## amorphous mixed oxide of indium, gallium and zinc in the atomic proportions 1:3:6, In atom (with a share of the trapped electrons; neighbours O at 2.07, 2.18, 2.27 and 2.44 Å; nearest metal Ga at 2.59 Å; 2.16 Å from the defect) at an O vacancy holding one H (charge -1; as H on metal; the missing O was bonded to 1 In, 1 Ga and 2 Zn; nearest metals Zn at 1.9 Å, Zn at 2.0 Å, Ga at 2.0 Å, In at 2.2 Å and Zn at 2.8 Å)
r2SCAN meta-GGA results
remark: not checked against measurements; a learned potential made the glass; it may ionize in a larger cell; metals trap two of the electrons, and in HSE06 such forms are almost never as stable as charge +1; without the cell's charged background, about 0.2 eV higher per unit of positive charge; with the core hole its sign may differ
initial-state In 1s core-level binding energy shift relative to the In average in the defect-free film: -0.11 eV
initial-state ΔBE(In 1s) vs. the same atom without the defect: -0.28 eV

## O-deficient site (V_O) with 2 H added, close to the a-Al2O3/a-SiO2 interface, 0.5 Å into the amorphous SiO2 from interface 1
r2SCAN meta-GGA results
remark: one site in one model; not checked against measurements
total energy gain from adding 2 free H atoms, charge state 0 throughout: 5.16 eV
binding energy of 2 H relative to free atoms (positive = bound), with the Fermi level at midgap of amorphous Al2O3: 5.16 eV
E_bind(2 H) referenced to free atoms, positive for binding, at E_F = E_C of a-Al2O3: 5.52 eV

## amorphous mixed oxide of indium, gallium and zinc in the atomic proportions 1:3:2, O atom (bonded to 1 Ga and 3 Zn; to 1 In, 1 Ga and 2 Zn without the defect; 3.68 Å from the defect) at interstitial H (charge -1; as a hydroxyl; nearest metals Zn at 2.7 Å, Ga at 2.7 Å, Ga at 2.9 Å, In at 2.9 Å and Ga at 3.2 Å)
r2SCAN meta-GGA results
remark: such values missed their lab check; a learned potential made the glass; metals trap two of the electrons, and in HSE06 such forms are almost never as stable as charge +1
electric quadrupole coupling constant C_Q of the O-17 nucleus: -4.21 MHz
electric-field-gradient (EFG) asymmetry η: 0.14

## Ge(110) with a single hydrogen atom chemisorbed on each first-layer germanium atom, etch step (*Ge)(*GeH)2GeCl + Cl2(g) → (*Ge)(*GeH)GeCl2 + *GeHCl (Cl2 breaking the Ge-Ge chain bond), 1.36 nm² cell
HSE06-D3(BJ)//r²SCAN+rVV10 results
remark: its k-points omit Γ, so the gap may be too wide
theoretical gap between the highest occupied and lowest unoccupied levels of the thin slab before reaction, including surface states: 2.47 eV
HOMO level of the slab before the etch step (E_vac = 0): -5.37 eV
energy of the lowest unoccupied state of the initial slab, referenced to vacuum: -2.90 eV

## K_i in amorphous Hf41Si11N48, relaxed from the largest voids, mean over sites
RPBE on r²SCAN geometries results
remark: the same calculation in r2SCAN missed its lab check; a learned potential made the glass; other atoms move most in some hops; single hops understate the barrier to diffusion
lowest single-hop migration barrier: 0.93 eV
E_sol(TS) of the lowest-barrier hop, ref. bulk K: 2.95 eV

## niobium disilicide (NbSi2) (space group P6222), freestanding (0001) thin film (t = 2.2 nm), 10 atomic layers
r2SCAN meta-GGA results
remark: not checked against measurements
E − E_bulk per atom at 0 K: 0.198 eV atom⁻¹
(E − E_bulk)/A at 0 K (A the nominal surface area): 2.38 J m⁻²

## deprotonation of [Au(CH3N5)(OH)(H2O)2]²⁺ in water to give [Au(CH3N5)(OH)2(H2O)]⁺ and H⁺, ligand, in any protonation state: 5-aminotetrazolate
ωB97M-V/SMD//B3LYP-D4 with no outer waters and a literature proton hydration energy results
remark: this method missed its lab check; the method's mean absolute error on like measurements is 4.1 log units
dissociation constant (pKa, 25 °C): -9.6
Δ_rG⦵(25 °C): -54.9 kJ mol⁻¹

## the aqueous cleavage of the Si-O bond of SiF3-OAl(OH)3⁻ (a cluster model of a silicate of Al) by acid hydrolysis with H3O⁺, 3 further explicit waters, etchant at 1 mol/L, associative path
ωB97M-V/C-PCM//B3LYP-D4 results
remark: this method missed its lab check; the metal has fewer neighbors than in many solids, so may react far more easily than its film; the metal may hold too few waters; forms with a further bridge, which can be much lower, were left out
free energy of activation ΔG_act (25 °C, max. rise from reactants or any prior minimum): 50.7 kJ mol⁻¹
log10 k (Eyring, per bond, k in s⁻¹, 25 °C, 1 M etchant): 3.9

## amorphous InGaZnO4 (cooled at 270 K/ps), In atom (neighbours O at 2.06, 2.06 and 2.11 Å; H at 2.32 Å; nearest metal Ga at 2.72 Å; 2.11 Å from the defect) with the most spin in its sphere at an O vacancy holding one H (charge 0; as H on metal; the missing O was bonded to 2 In and 1 Ga; nearest metals In at 2.0 Å, In at 2.1 Å, Ga at 2.2 Å, Ga at 3.4 Å and In at 3.5 Å)
r2SCAN meta-GGA results
remark: not checked against measurements; a learned potential made the glass; the structure isn't a minimum in HSE06; this method's Ga and In couplings were 30 to 70% too small in two measured radicals; the isotropic part lacks core polarization; this form is never the stable one in HSE06
¹¹⁵In isotropic hyperfine coupling constant: 2884 MHz
smallest-magnitude principal value of the ¹¹⁵In hyperfine tensor: 2795 MHz
¹¹⁵In hyperfine coupling tensor principal component (intermediate in magnitude): 2803 MHz
¹¹⁵In A-tensor principal value (largest by absolute value): 3053 MHz

## clean (001)-oriented monoclinic HfO2 surface, Cl atom (bonded to Ta, and to 2 Hf of the surface) of intact adsorbed TaCl5, coverage 0.95 per nm²
PBEsol ΔSCF on r²SCAN+rVV10 geometries results
remark: not checked against measurements; the surface is metastable, as it has a lower form; at best metastable, as a reacted form is lower
Cl 2p3/2 core-level shift vs. the mean of the 5 Cl atoms bonded to Ta in gas-phase TaCl5: -0.90 eV

## 0.5 ML O(3-fold hollow)/W(110)-(2×1), surface W atom (bonded to H, O and 10 W; 1.2 Å below the adsorbate-free surface's top heavy atom) beside the adsorbed product of the step H2S → SH* + H* (H2S dissociates at a bond to H), coverage 0.88 per nm²
RPBE ΔSCF on r²SCAN+rVV10 geometries results
remark: its lab check passed, but had no case like this; the product may have lower forms
E_B(W 4f7/2) (E_F = 0, calibrated to one experimental line): 31.55 eV
W 4f7/2 binding energy shift relative to the substrate peak: 0.15 eV

## atomic C on CO-precovered (3.4 nm⁻²) Co/Si-terminated CoSi(100), 1.17 nm² cell
rev-vdW-DF2 results
remark: the surface itself rearranges
minimum adsorbate–surface C–Si distance: 1.81 Å
minimum adsorbate–surface C–Co distance: 1.97 Å

## amorphous oxide of In and Ga in the atomic ratio 2:1, O atom (bonded to 2 In and 1 Ga; 2.89 Å from the defect) at an O vacancy holding two H (charge 0; as two H on metals; the missing O was bonded to 1 In and 2 Ga; nearest metals Ga at 1.9 Å, Ga at 2.0 Å, In at 2.5 Å, In at 3.1 Å and In at 3.3 Å)
r2SCAN meta-GGA results
remark: not checked against measurements; a learned potential made the glass; with the core hole its sign may differ
initial-state O 1s core-level binding energy shift relative to the O average in the defect-free film: 0.20 eV
initial-state ΔBE(O 1s) vs. the same atom without the defect: 0.00 eV

## zircon (ZrSiO4), vacancy on the Zr sublattice, net spin 1 μB at charge -1 and 0 μB at charge -2
HSE06 hybrid DFT results
remark: one charge is never the lowest (negative U); such values missed their lab check
emission bandwidth at 0 K for electron capture by a center of charge -1: 0.67 eV

## amorphous oxide of In and Ga in the atomic ratio 1:5, O atom (bonded to 1 In and 2 Ga at 1.85 to 2.14 Å), defect-free, quenched sample 3
HSE06 on r²SCAN geometries results
remark: such values missed their lab check; a learned potential made the glass
electric quadrupole coupling constant C_Q of the O-17 nucleus: 5.77 MHz

## adsorbate-free Ir(111), band of the symmetric C-H stretch of CH3 bonded to Si (2 modes per cell) at the reacting site after the step SiMe3* → SiMe2* + Me* (earlier: SiMe3(NMe2) dissociates at its bond to NMe2), 1.0 nm² cell
r²SCAN+rVV10 results
remark: such values missed their lab check in r2SCAN+rVV10; the product may have lower forms
intensity-weighted band centre (harmonic): 2978 cm-1
Morse estimate of the anharmonic vibrational wave number: 2843 cm-1
harmonic wavenumber ν̃ of the deuterated analogue (D instead of H): 2137 cm-1